First-principles data

r2SCAN+rVV10 predicts that the etch step (*O)3SiF + CHF3(g) → (*O)2SiF2 + *OCHF2 (CHF3 breaking the Si-O back bond) on α-cristobalite SiO$_{2}$(101) surface with a coverage of 4.9 F/nm² (1.63 nm² cell) (remark: charges from the smooth valence density) has a Bader charge of the reacting Si atom at the transition state of 3.28 e, a Bader charge of the reacting O atom at the transition state of -1.58 e, a Bader charge of the reacting C atom at the transition state of 1.66 e and a Bader charge of the reacting F atom at the transition state of -0.79 e.
r2SCAN+rVV10 predicts that the reaction [C2F3O2]* + HfCp(NMe2)3 → NMe2* + [C2F3O2]Hf(C5H5)(NMe2)2 (HfCp(NMe2)3 = (cyclopentadienyl)tris(dimethylamido)hafnium) at a full inhibitor layer of CF3COOH (bound by CF3COOH + NH2* → C2O2F3* + NH3; 3.4 per nm²) on amorphous Si3N4 with 4.3 NH2 and 4.3 NH per nm² (1.16 nm² cell) (remark: one patch of a glass that a learned potential made; the slab has a lower form) has a Bader charge of the reacting Si atom at the transition state of 3.05 e, a Bader charge of the reacting O atom at the transition state of -1.38 e, a Bader charge of the reacting Hf atom at the transition state of 2.35 e and a Bader charge of the reacting N atom at the transition state of -1.19 e.